We ran ωB97M-V/SMD//B3LYP-D4 on the aqueous cleavage of the Ta-O bond of TaO(OH)2-OTaO(OH)2 (a cluster model of Ta2O5) by water (no further explicit waters, etchant at 1 mol/L, hydrolysis) (remark: this method missed its lab check; includes the metal's uptake of water; the metal may hold too few waters; forms with a further bridge, which can be much lower, were left out) and found that its Gibbs free energy of association of the separated reactants into the reactant complex at 25 °C is -13.5 kJ mol⁻¹, its ΔG_TS relative to the free reactants for Ta–O bond scission at 25 °C is 33.8 kJ mol⁻¹ and its G(product complex) − G(separated reactants) at 25 °C is 18.4 kJ mol⁻¹.

When a free-standing (101) film of 6 cation layers cut from tetragonal (P42/nmc) Hf0.5Zr0.5O2 (indexed on a 3.6 × 3.6 × 5.2 Å cell, Hf and Zr in alternate planes, with 2 H2O taken up on each face, doped with 2 N for O and 1 O vacancy per 45 Å² cell, dopants in the middle layers) is calculated with r²SCAN on r²SCAN+rVV10 geometries (remark: not checked against measurements; sensitive to the arrangement of H; its sign can depend on which middle layer the dopants took), the doping-induced change in the work function difference between faces (initially higher vacuum-level face minus initially lower) is -0.62 eV.

When solid Al2Mg(acac)4(OiPr)4 (molecular crystal, space group Ccce, 2 formula units per primitive cell) is calculated with PBE0-D4//rev-vdW-DF2 (remark: the same calculation in rev-vdW-DF2 missed its lab check on differences between like compounds), the E_sub (no ZPE or thermal corrections) is 160.0 kJ mol⁻¹, the molar sublimation enthalpy Δ_subH_m(298 K) is 157.6 kJ mol⁻¹ and the D4 contribution to ΔE_sub (static) is 198.3 kJ mol⁻¹.

When an ordered monolayer of the thiol C12H23F3S (R-SH → RS* + H*, R = 12,12,12-trifluorododecyl, H* on a surface anion) on clean (10-10) facet of GaN (3.04 molecules/nm², 1 per cell) is calculated with rev-vdW-DF2 (remark: this kind of calculation missed its lab check; such tilts were far too large), the chain tilt angle from the surface normal is 58 degrees.

When the recoil ejection of SiCl2 from the surface of initially bare Si(100), with buckled dimers (p(2×2)), then modified (added Cl: 8.5 per nm²) (kick along the outward normal to the group SiCl2 as a whole, which has 2 Si-Si bonds to the surface and whose Si lies 3.57 Å below the highest atom, 1.18 nm² cell at 0 K, one trajectory after a recoil of 6.226 eV) is calculated with r²SCAN molecular dynamics, the peak force opposing SiCl2 ejection is 3.58 eV/Å, the outward normal displacement Δz of SiCl2 at the force maximum is 1.18 angstrom, the SiCl2 desorption angle, measured from the normal as it comes clear is 34 degrees, the translational kinetic energy of SiCl2 parallel to the surface at the moment of escape is 0.08 eV, the internal kinetic energy of SiCl2 at the moment of escape is 0.06 eV and the slab kinetic energy as SiCl2 clears the surface is 1.58 eV.

When Al on Si's site next to As on Si's site in α-quartz SiO2 (P3221) (net spin 1 μB at charge -1 and 0 μB at charge -2) is calculated with HISS (remark: one charge is never the lowest (negative U); the pair isn't bound at some charges; such values missed their lab check), the vertical emission energy for recombination of a conduction band electron with the defect in charge state -1 is 0.77 eV, the vertical optical ionization energy, electron to the conduction band, initial charge state -2 is 4.55 eV, the vertical PL energy, valence band hole captured by the defect at q = -2 is 4.42 eV and the vertical absorption energy for exciting a valence band electron to the defect at charge -1 is 8.20 eV.

When CdTe (F-43m) with Cu on 6.25% of the Cd sites (9.0×10²⁰ cm⁻³) (periodic array of neutral dopants, at the undoped r2SCAN+rVV10 lattice, no spin-orbit coupling) is calculated with HSE06 on r²SCAN geometries (remark: not checked against measurements), the distance of E_F below the VB edge is 0.162 eV and the E_C − E_F is 1.590 eV.

When gaseous GaH2(PH3) (name: dihydrido(phosphine)gallium) is calculated with binary-encounter-Bethe (BEB) theory on G0W0 levels//ωB97X-D3(BJ) (remark: this method missed its lab check), the maximum total electron-impact ionization cross section is 9.71 Å².

When the transition state for diffusion of Si into the Rh(110) surface (1.6 Si atoms/nm², between its most stable site on the surface and that 2.15 to 4.3 Å deep) is calculated with rev-vdW-DF2 (remark: a whole plane shifted sideways, so it may depend on the slab's size; the saddle leads to a state with a displaced host atom), the Si height above the topmost atoms of the clean surface is -3.38 angstrom, the minimum Si–Rh interatomic distance is 2.19 angstrom and the QTAIM charge of Si is 1.47 e.

We ran HSE06 hybrid DFT on tetragonal (P42/nmc) Hf0.25Zr0.75O2 with La on 12.5% of the cation sites and compensating vacancies on 3.12% of the O sites (stress-free, one quasi-random Zr21Hf7La4O62 cell) (remark: not checked against measurements; the tetragonal cell is distorted, and is tetragonal only on average) and found that its calculated band gap (counting any defect levels) is 5.50 eV.

We ran HSE06 on r²SCAN+rVV10 geometries on the AbC BcA-stacked PtSSe/PtS2 heterobilayer with PtSSe on top, ordered Se-Pt-S from the bottom (sites labeled bottom to top, uppercase for anions and lowercase for cations, strained to the same lattice parameter) (remark: not checked against measurements) and found that its VBM at Γ relative to the vacuum level above is -6.846 eV, its layer-projected weight of the valence band maximum (VBM) on layer 1 from the bottom is 0.00 %, its layer-projected weight of the valence band maximum (VBM) on layer 2 from the bottom is 100 %, its conduction band minimum (CBM) relative to the top-side vacuum level, at 0.50 of the way from Γ to M is -5.143 eV, its layer-projected weight of the conduction band minimum (CBM) on layer 1 from the bottom is 84 % and its layer-projected weight of the conduction band minimum (CBM) on layer 2 from the bottom is 16 %.

When Ge_La–O_i in A-type lanthanum sesquioxide (lowest-energy structure taken separately for each charge) is calculated with HSE06 hybrid DFT (remark: not checked against measurements), the ΔE_form at ε_vol = -1.5% (hydrostatic), q = -1, E_F at VBM is 88 meV, the ΔE_form at ε_vol = +1.5% (hydrostatic), q = -1, E_F at VBM is -99 meV, the ΔE_form (-2% biaxial strain, (001) plane, q = -1, E_F at VBM) is -286 meV, the ΔE_form (+2% biaxial strain, (001) plane, q = -1, E_F at VBM) is 29 meV, the change in defect formation energy at -1% strain under uniaxial stress along [100] for charge state -1, most favorable orientation, Fermi level at the VBM is -67 meV and the change in defect formation energy at +1% strain under uniaxial stress along [100] for charge state -1, most favorable orientation, Fermi level at the VBM is -20 meV.

When the gas-phase dissociation MoCl5(hmds)⁺ (rearranged) → MoCl5 + hmds⁺ (rearranged) (hmds: bis(trimethylsilyl)amido) is calculated with ωB97M-V//ωB97X-D3(BJ) (remark: not checked against measurements; the ion is at best metastable), the energy of dissociation at 0 K is -0.64 eV.

We ran LAK on r²SCAN geometries on an In atom (bonded to 6 O at 2.11 to 2.35 Å) in amorphous In-Ga oxide (In:Ga = 1:5) (defect-free, quenched sample 8) (remark: such values missed their lab check, which had only other elements; a learned potential made the glass) and found that its QCC C_Q for In-115 is 172 MHz.

We ran PBEsol (partly with r²SCAN force constants) + T-matrix and Boltzmann transport on As on O's site in α-Ga2O3 (R-3c) (charge +5, As relaxed off the site, like an interstitial beside a vacancy, no free-carrier scattering, averaged over directions) (remark: the same calculation in r2SCAN missed its lab check on dopants that give free carriers; the defect's scattering is probably a little low) and found that its 300 K lattice thermal conductivity at a defect density of 1E17 cm-3 is 15.2 W/m·K, its lattice thermal conductivity at 300 K for a defect concentration of 1 × 10¹⁸ cm⁻³ is 15.0 W/m·K, its phononic thermal conductivity at 300 K with 1 × 10¹⁹ defects per cubic centimetre is 13.6 W/m·K and its κ_latt(300 K) at a defect concentration of 1×10²⁰ cm⁻³ is 8.41 W/m·K.

We ran rev-vdW-DF2 on CCH2CHCCCHCHC* → CCH2CHCC* + CHCHC* on Ir(100) (remark: this method missed its lab check) and found that its forward activation barrier from the adsorbed reactant is 1.76 eV.